Computed values

Within PW91, a two-dimensional crystal of ordered W0.5Mo0.5Te2 is found to have a valence band maximum below the vacuum level of 4.80 eV. Within PBEsol, the (11-20) facet of CdSnPAs (#160) (4.2 Å slab) is found to have a valence band maximum below the vacuum level of 5.34 eV. A (010) film of Cd2SnO4 (about 10 Å thick, with Zn for the outermost Cd) was studied in PBE, where its valence band maximum below the vacuum level equals 6.78 eV. Within PBE, the (110) facet of rock-salt barium monotelluride (19.7 Å slab) is found to have a valence band maximum below the vacuum level of 3.68 eV. When BaTe (cubic, Fm-3m) is measured, the ionisation energy is 4.8 eV (298 K, photoelectric threshold).